Computed values

[TPSS] InCuNiPd in I-4m2: volume = 14.2 Å³ per atom
[rev-vdW-DF2] Mn₅As in Cmmm, at the lattice parameters of Co₅As (remark: doubtful): density of states within about 0.2 eV of the Fermi level = 0.931 states/eV per atom, spin polarisation near the Fermi level = 5.90 %, largest spin moment on one atom = 2.092 μB
[DFT (PBEsol)] ZrNbZn in I4mm (remark: doubtful): density of states within about 0.2 eV of the Fermi level = 0.948 states/eV per atom, mean Fermi velocity = 2.928 10⁵ m/s
[HSE06 hybrid DFT] RbTl2NbSe4 in I-42m, at 1 GPa: calculated smallest direct gap = 2.700 eV